Simulation summary

formula, symmetry, case, theory, result
PtFe6Ni7, P4/mmm, at 1.5 GPa, DFT (PBEsol), volume 11.1 Å³/atom
cubic FeMo, Pm-3m, -, GW (G0W0@PBEsol), D(E) averaged from about 0.2 eV below to about 0.2 eV above E_F 1.097 states/eV per atom; DOS spin polarization near E_F 40.17 %